First-principles data

r²SCAN+U+rVV10 run on NH4MnCl3 (P21/c) finished: electron mass (along a) = 5.3 m_e, electron mass (along b) = 6.6 m_e
r²SCAN+rVV10 run on BaSb2Cl12 (P1, #1) finished: mean Bader charge (Ba) = 1.65 e, mean Bader charge (Sb) = 2.35 e, mean Bader charge (Cl) = -0.53 e
r2SCAN run on NaCa2Si3O8(OH) (P-1) finished: nearest neighbours (H–O) = 1.04 Å, nearest neighbours (Si–O) = 1.60 Å, nearest neighbours (Na–O) = 2.30 Å, nearest neighbours (Ca–O) = 2.31 Å
r2SCAN run on YSc2ZrS4 (P2/m, #10) finished: elastic constant (C46) = 41.4 GPa
r2SCAN run on Sr2ZnGeSi2 (P63/mmc, #194) finished: calculated band gap = 0.00 eV
r2SCAN run on SrMg3Ga2 (Immm, #71) finished: reflectance (450 nm) = 65 %, reflectance (550 nm) = 61 %, reflectance (633 nm) = 60 %, reflectance (650 nm) = 60 %
r2SCAN run on HfMn2Si2 (I4/mmm, #139) finished: magnetisation = 0.71 T, spin polarisation at Fermi level = -10 %
r2SCAN run on Y2Ni3Al9 (Cmcm, #63) finished: states at the Fermi level per eV per atom of its element (Y 4d) = 1.08, states at the Fermi level per eV per atom of its element (Ni 3d) = 0.57, states at the Fermi level per eV per atom of its element (Al 3p) = 0.23
r2SCAN run on RbMnScS3 (Cmcm, #63) finished: nearest neighbours (Mn–S) = 2.33 Å, nearest neighbours (Sc–S) = 2.62 Å, nearest neighbours (Rb–S) = 3.35 Å
r²SCAN+rVV10 run on C14H13NO6 (P-1, #2) finished: volume = 8.8 Å³/atom
r2SCAN run on Ca3Ag2Zn (Cmmm, #65) finished: states at the Fermi level = 0.75 per eV per atom
r2SCAN run on LaCoAl4 (Pmma, #51) finished: quadrupole coupling size (Co) = 17.1 MHz, highest NQR line (Co) = 3.65 MHz